Calculated properties

At the hybrid DFT (HSE06) level, Sc2TeS2 (Immm) shows a computed least direct gap of 2.09 eV and a computed band gap with spin-orbit coupling of 1.46 eV.

At the the RPA on parting layers (on PBEsol's orbitals, with r2SCAN+rVV10's spacing and relaxation) level, cadmium fluorosulfate (CdS2O6F2) (P-3) shows an exfoliation energy by the RPA of 7.0 meV/Å².

At the DFT (r2SCAN) level, tristrontium aluminate (Sr3Al2O6) (R32) shows a formation energy of -3.21 eV per atom. As measured, Sr3Al2O6 (Pa-3) has a formation enthalpy of -3544.7 kJ/mol (298 K).

At the DFT (r2SCAN) level, the (20-1) surface of Nb2VC2 (C2/m) shows a work function of 3.90 eV.

According to r2SCAN+rVV10, InSiS3 (P-31m) has an exfoliation energy of 16.8 meV/Å².

At the r2SCAN+rVV10 level, Na2CdSe2 (Ibam) shows a volume of 25.5 Å³ per atom.

According to r2SCAN+U, RbK2CrO4 (Fmm2) has a density of 3.17 g/cm³ and an energy above competing phases of 38 meV/atom.

At the DFT (r2SCAN) level, a neutral Ti vacancy in Ti3SnO8 (P2) (Ti-rich) shows a formation energy of 13.95 eV.

At the DFT (r2SCAN) level, V2Mo2O11 (Cm) shows a computed band gap of 2.02 eV.

At the r2SCAN+rVV10 level, orthorhombic lutetium orthoaluminate shows a volume of 9.9 Å³ per atom.

According to a fit to the RPA's screening (on r2SCAN's bands), chalcopyrite AgGaS2 (I-42d) has an inverse range of the screening of 1.26 Å⁻¹.

According to r2SCAN+rVV10, CaSiF6 (R-3) has a volume of 12.5 Å³ per atom.

According to r2SCAN+rVV10, the (211) surface of YIrCu (Imma) has a work function of 3.70 eV.

According to DFT (r2SCAN), pyrochlore samarium stannate (remark: 4f levels left out) has a computed band gap of 3.59 eV.

According to DFT (r2SCAN), PtSi7O16 (C2) has a density of 2.99 g/cm³ and a cohesive energy of 6.09 eV/atom.

According to DFT (r2SCAN), CeCo3B2 (P6/mmm) has a magnetic moment of 0.00 μB per atom.

At the DFT (r2SCAN) level, V5Ge2B (I4/mcm) shows a bulk modulus of 202 GPa.

At the DFT (r2SCAN) level, a neutral O vacancy (V_O) in Ba2CaPd3O6 (Fmmm) (O-rich) shows a formation energy of 3.11 eV.

According to r2SCAN+U, La2ZnNiO6 (P21/c) has a volume of 11.5 Å³ per atom.

At the DFT (r2SCAN) level, the (101) surface of Ni8ZnSi2 (Immm) (no spin) shows a surface energy of 2.32 J/m².

According to DFT (r2SCAN), the (10-13) surface of LaScPt2Ge2 (P-3m1) has a surface energy of 1.27 J/m².

At the DFT (r2SCAN) level, the (210) surface of HfRu3B (Pm-3m) shows a surface energy of 2.97 J/m².

At the r2SCAN+rVV10 level, Sc3InS6 (C2/c) shows a bulk modulus of 61 GPa.

At the r2SCAN+rVV10 level, ZrSn2S4 (Pbam) shows a formation energy of -1.04 eV per atom.